DFT results

optB88-vdW//r2SCAN+rVV10 gives the reaction O-H* + HfCl4 → O-HfCl3* + HCl at a full inhibitor layer of butanethiol (bound by BuSH + OH* → C4H9S* + H2O; 5.2 per nm²) on amorphous InGaZnO4 with 6.9 OH per nm² (1.16 nm² cell) (remark: not checked against measurements; one patch of a glass that a learned potential made; the slab has a lower form) a reaction energy (from the separated reactants to the separated products) of -0.58 eV.
LDA on r2SCAN+rVV10 geometries predicts that a substrate-free cubic CeO₂ film (Fm-3m fluorite phase, (110) orientation, 8 cation layers) (after adsorption of 6 H₂O per 42 Å² on each of the two surfaces) (remark: not checked against measurements) has an energy relative to the bulk cubic (fluorite, Fm-3m) phase and free H2O at 0 K of -457.3 meV per cation.
r2SCAN+rVV10 predicts that tetragonal (P42/nmc) ZrO2 with In on 6.25% of the cation sites and Ta on 6.25% of the cation sites (stress-free, one quasi-random Zr28In2Ta2O64 cell) (remark: not checked against measurements) has a shortest edge of the pseudocubic cell of 5.079 Å, a middle edge of the pseudocubic cell of 5.081 Å and a longest edge of the pseudocubic cell of 5.220 Å.
HSE06 on r2SCAN geometries gives the intrinsic stacking fault on (111) in AlP (F-43m) a fault energy of 18.8 mJ/m².
r2SCAN+rVV10 gives (Al,Ce):ZrO₂, tetragonal P42/nmc, 6.25% Al plus 3.12% Ce cation-site substitution with compensating vacancies on 1.56% of O sites (stress-free, Zr₂₉Al₂CeO₆₃ SQS supercell, one configuration) (remark: this method missed its lab check; the tetragonal cell is distorted, and is tetragonal only on average) a mean static permittivity (at fixed strain) of 36.4, a lowest principal static permittivity (at fixed strain) of 20.3, a middle principal static permittivity (at fixed strain) of 43.3 and a highest principal static permittivity (at fixed strain) of 45.6.
PBEsol ΔSCF on HSE06 geometries predicts that a Ga atom (bonded to 5 O at 1.88 to 1.96 Å; 3.5 Å into the amorphous In3GaZn2O8 from the interface) in a stack of a-HfO₂/a-In₃GaZn₂O₈ stack (remark: atoms' shifts narrowly missed their lab check; one small model of the interface) has a core-level Ga 2p binding-energy shift (relative to the mean line inside the amorphous In3GaZn2O8) of 0.18 eV, an initial-state part of the Ga 2p shift (relative to the mean line inside the amorphous In3GaZn2O8) of 0.15 eV and a final-state (screening) part of the Ga 2p shift (relative to the mean line inside the amorphous In3GaZn2O8) of 0.03 eV.
HSE06 + one-dimensional multiphonon theory gives Si-site Os in quartz (SiO₂) (P3₂21) (total magnetization (μB): 3 for q = -1, 2 for q = -2, metastable minimum for q = -2) (remark: the repulsion is overstated; depends on where the coupling is taken; such values missed their lab check badly, and real capture can be far faster) a direct multiphonon capture cross-section at 300 K (electron capture at charge -1) of 1.8e-21 cm², a direct multiphonon capture cross-section at 150 K (electron capture at charge -1) of 2.5e-23 cm², a direct multiphonon capture cross-section at 450 K (electron capture at charge -1) of 1.4e-20 cm², a direct multiphonon capture coefficient at 300 K (electron capture at charge -1) of 3e-14 cm³/s and an activation energy of the capture cross-section near 300 K (electron capture at charge -1) of 0.14 eV.
HSE06-D3(BJ)//r2SCAN+rVV10 predicts that the reaction Zr* + 4 F* + 3 Al(CH3)3(g) → Zr vacancy + ZrF(CH3)3(g) + 3 AlF(CH3)2(g) at a top Zr atom (originally bonded to 6 F) on β-ZrF4(100) (1.54 nm² cell) (remark: r2SCAN+rVV10 missed its lab check on which materials etch) has an overall reaction energy per atom removed of 4.05 eV.
DD-PBE0 on HSE06 geometries predicts that an Ag substitutional in Si (charge 0, spin 1/2, about Cs symmetry, nucleus: Si with 3 Si at 2.32 to 2.34 Å and 1 Ag at 2.45 Å, 4.0 Å from the atom with the most spin) (remark: not the lowest state that a search found; not HSE06's ground state; may be spin-contaminated; sensitive to the k-mesh) has a net spin on the atom (in its Voronoi cell) of 0.196 electrons.
transition-state theory on rev-vdW-DF2//r2SCAN+rVV10 predicts that the reaction SiPh(OMe)3 → SiPh(OMe)2* + OMe* (SiPh(OMe)3 = trimethoxy(phenyl)silane) on bare Mo(110) (1.12 nm² cell, gas at 10 Pa) (remark: this method missed its lab check on sticking probabilities; crowded by its periodic images; the product can fall back, so it assumes a further step that takes 1 s) has a log10 of the net rate per site in s⁻¹, ignoring competing reactions (150 °C) of 4.3, a log10 of the net rate per site in s⁻¹, ignoring competing reactions (250 °C) of 4.2, a log10 of the net rate per site in s⁻¹, ignoring competing reactions (350 °C) of 4.0 and a log10 of the net rate per site in s⁻¹, ignoring competing reactions (450 °C) of 3.6.
HSE06 predicts that a Si dangling bond (backed by two Si and one O) with B in place of the Si near the interface of HfO2 on Si(001) (0.5 Å into the Si from interface 1, the upper (001) face of Si against HfO2) (remark: one site in one model; shallow levels aren't counted) has a stable charge across the gap of Si of 0.00 e.
PBE0-D3(BJ)//ωB97X-D3(BJ) predicts that the gas-phase dissociative electron attachment e⁻ + SiMe(SiH3) → SiMe + SiH3⁻ (remark: not checked against measurements) has a thermochemical threshold energy at 0 K of 1.21 eV.
transition-state theory with Eckart tunneling on CCSD(T)//ωB97X-D3(BJ) predicts that the gas-phase formation of SiH₂ClNHC(CH₃)₃ and HCl from SiH₂Cl₂ and (CH₃)₃CNH₂ by protonolysis (remark: the same calculation in ωB97M-V missed its lab check on rates) has a log10 of the rate constant in cm³ molecule⁻¹ s⁻¹ (100 °C, high-pressure limit) of -18.1, a log10 of the rate constant in cm³ molecule⁻¹ s⁻¹ (200 °C, high-pressure limit) of -17.5, a log10 of the rate constant in cm³ molecule⁻¹ s⁻¹ (300 °C, high-pressure limit) of -17.1 and a log10 of the rate constant in cm³ molecule⁻¹ s⁻¹ (400 °C, high-pressure limit) of -16.8.
RPBE//rev-vdW-DF2 predicts that the elementary step CH₂C(C)CHO* + * → CH₂C(C)CO* + H* on Ru(101̄5) has an activation barrier from the adsorbed reactant of 0.88 eV.
r²SCAN gives a Ga atom (bonded to 4 O; 2.57 Å from the defect) at interstitial H (charge -1; as a hydroxyl; nearest metals Ga at 2.5 Å, Ga at 2.6 Å, Ga at 2.6 Å, Ga at 2.7 Å and Ga at 3.0 Å) in a-Ga₂O₃ (remark: such values missed their lab check; a learned potential made the glass; metals trap two of the electrons, and in HSE06 such forms are almost never as stable as charge +1) a quadrupole coupling C_Q of ⁷¹Ga of 16.9 MHz and a field-gradient asymmetry η of 0.82.
HSE06 on r2SCAN+rVV10 geometries predicts that a 5-layer stack of MoS2 in AbA CaC BcB CaC AcA stacking (stacking order: bottom → top, anions: uppercase) (remark: not checked against measurements) has a calculated band gap of 1.50 eV.
HSE06 + Boltzmann transport with a constant relaxation time gives In2Bi (P63/mmc) (r2SCAN structure) (remark: the same calculation in r2SCAN missed its lab check on Hall coefficients for a constant mean free path; without dispersion, so weakly bound layers or chains may lie too far apart; a component's sign depends on the scattering that is assumed) an ordinary weak-field Hall coefficient at 295 K (negative if electron-like) (field along a) of -3.42 ×10⁻¹⁰ m³/C, an ordinary weak-field Hall coefficient at 295 K (negative if electron-like) (field along c) of 0.676 ×10⁻¹⁰ m³/C and an ordinary weak-field Hall coefficient at 295 K (negative if electron-like) (averaged over directions) of -2.06 ×10⁻¹⁰ m³/C.
optB88-vdW//r2SCAN+rVV10 gives the reaction C6H13S* + H* → HexSH at a full inhibitor layer of hexanethiol (bound by HexSH + OH* → C6H13S* + H2O; 4.5 per nm²) on a-Al₂O₃ with an OH site density of 7.2 sites/nm² (slab cell with a surface area of 1.11 nm²) (remark: r2SCAN+rVV10 missed its lab check on layers' densities and losses; one patch of a glass that a learned potential made; the slab has a lower form) an activation barrier of 1.11 eV, a reaction energy (to the adsorbed products) of 0.32 eV, a reaction energy (to the separated products) of 2.20 eV and a desorption energy of the gaseous product of 1.89 eV.
transition-state theory on rev-vdW-DF2//r2SCAN+rVV10 predicts that the reaction ZrCl4 → ZrCl3* + Cl* on amorphous Si₃N₄ with 4.3 NH₂ and 4.3 NH per 100 Å² of surface (cell footprint 1.16 nm², gas pressure set to 10 Pa) (remark: this method missed its lab check on sticking probabilities; its edge-sharing tetrahedra may be unusually reactive; one patch of a glass that a learned potential made; other bonds change too; the product can fall back, so it assumes a further step that takes 1 s; the slab has a lower form; with estimated vibrations) has a log10 of the net rate per site in s⁻¹, ignoring competing reactions (150 °C) of -2.8, a log10 of the net rate per site in s⁻¹, ignoring competing reactions (250 °C) of -0.7, a log10 of the net rate per site in s⁻¹, ignoring competing reactions (350 °C) of -0.8 and a log10 of the net rate per site in s⁻¹, ignoring competing reactions (450 °C) of -2.1.
r2SCAN + Landauer transport predicts that the CsCl-type RuAl Σ3 (112)[11̄0] symmetric tilt boundary with P replacing Al (4.59 solutes per nm² of boundary) (remark: this method missed its lab check on pure metals' clean boundaries; the solute hardly binds there; the solute's site lies off the boundary plane; may not be converged) has a specific resistance added to the clean boundary's of 0.196 fΩ m², a specific resistance of 0.852 fΩ m², a mean electron reflection probability of 53.8 % and a Landauer conductance per area of 0.6316 ×10¹⁵ S/m².
HSE06 on r2SCAN geometries gives 4H-SiC (P63mc) with In on 2.78% of the C sites (1.3×10²¹ cm⁻³) (periodic array of neutral dopants, site beside 4 Si (hexagonal), at the undoped r2SCAN lattice, site symmetry 3m, no spin-orbit coupling) (remark: not checked against measurements) a calculated band gap of the undoped host of 3.137 eV.
RPBE//rev-vdW-DF2 predicts that SiCl₂I₂ bound to the Si-terminated (210) face of TiSi (unit cell with b < c < a) (remark: the same calculation in rev-vdW-DF2 missed its lab check; an adsorbate has partly split; some starts fell apart, so it may be short-lived) has an adsorption energy (negative if bound) of -0.50 eV and a formation energy (against HCl(g), SiH4(g), HI(g) and H2(g)) of -3.00 eV.
scalar-relativistic LDA predicts that a two-atom system of uncharged Y and Ag in free space (pair energy minus the sum of the isolated-atom energies, lowest state found) (remark: not checked against measurements) has an interaction energy (1.3 Å apart) of 50.86 eV, an interaction energy (1.4 Å apart) of 32.68 eV, an interaction energy (1.5 Å apart) of 20.78 eV, an interaction energy (1.6 Å apart) of 12.99 eV, an interaction energy (1.8 Å apart) of 4.451 eV and an interaction energy (2 Å apart) of 0.511 eV.
B2GP-PLYP-D3(BJ)//ωB97X-D3(BJ) predicts that the ionizing electron–Zn(OH) collision yielding OH⁺ + Zn + 2e in the gas phase (remark: not checked against measurements) has a thermochemical threshold energy at 0 K of 14.73 eV.
r²SCAN gives O-site P in monoclinic HfO₂ (P2₁/c) (O sublattice position coordinated by 4 Hf atoms, mean separation 2.20 Å, total spin magnetization 1 μB (charge state +4), 0 μB (charge state +3)) (remark: it has rearranged away from the named sites; one charge is never the lowest (negative U); the host also self-traps holes; such energies were too low in their lab check) a vertical emission energy if radiative (hole capture at charge +3) of 0.16 eV and a vertical photoionization energy (hole release from charge +4) of 1.93 eV.
B3LYP-D4/C-PCM gives the aqueous cleavage of the Ge-O bond of Ge(OH)3-OGeH3 (a cluster model of GeO2) by water (3 further explicit waters, in pure water, associative path) (remark: this method missed its lab check) a Gibbs energy rise at 25 °C (between the two points that set ωB97M-V's barrier) of 60.1 kJ/mol.
HSE06 gives V_O near the a-Al₂O₃/a-InGa₃Zn₂O₈ interface (1.3 Å into the amorphous Al2O3 from interface 2, total charge +2, reaction: H in the O vacancy + H on a nearby anion → the vacancy + H2) (remark: one path at one site in one model; the reactants have a lower arrangement; not checked against measurements) a forward barrier of 0.84 eV and a reaction energy (final less initial state) of 0.41 eV.
r2SCAN ΔSCF gives an O atom (bonded to 2 Ta at 1.81 to 2.03 Å with an angle of 132°; 3.7 Å into the amorphous Ta2O5 from the electrode's outer plane) in a stack of amorphous Ta2O5 between TiN(001) electrodes with 5.2 more O per nm² (remark: atoms' shifts narrowly missed their lab check; one small model of the interface; the shift's zero is unsure by a few tenths of an eV) a core-level O 1s binding-energy shift (relative to the mean line 3 to 5.5 Å from the metal in the amorphous Ta2O5) of -0.49 eV.
harmonic transition-state theory on optB88-vdW//rev-vdW-DF2 predicts that the reaction Ta(NH2)I* + H* → Ta(NH2)* + HI* on N-terminated ε-TaN(10-11) (remark: the same calculation in rev-vdW-DF2 missed its lab check on barriers; only an estimate, as no saddle converged) has a log10 of the forward rate constant in s⁻¹ (200 °C, per site at unit coverages) of -13.4, a log10 of the forward rate constant in s⁻¹ (300 °C, per site at unit coverages) of -8.8, a log10 of the forward rate constant in s⁻¹ (400 °C, per site at unit coverages) of -5.7 and a log10 of the backward rate constant in s⁻¹ (300 °C, per site at unit coverages) of 12.7.
RPBE//r2SCAN+rVV10 gives initially unpassivated aluminum (110) surface with oxygen adsorbed to an areal density of 8.9 atoms/nm² (A = 0.90 nm² per surface cell) (remark: a rebuilt layer, which a real surface needn't reach; r2SCAN+rVV10 missed its lab check on level shifts) a work function of 4.04 eV and a change in work function from the unmodified surface of 0.01 eV.
rev-vdW-DF2 gives SiCl3CH2CHCH2 adsorbed on Si-terminated PtSi(011) (axes b < a < c) a zero-point energy change on adsorption of 0.04 eV, a net Bader charge on the adsorbate of -1.15 e, a work function change on adsorption (one adsorbate per 1.58 nm²) of -0.04 eV and a highest harmonic wavenumber of the adsorbate of 2988 cm-1.
ωB97M(2)//PBE0-D3(BJ) predicts that the gas-phase reaction ZrCl3(NHiPr) → ZrCl3 + NHiPr (remark: not checked against measurements) has a bond dissociation enthalpy at 298 K of 406.8 kJ/mol.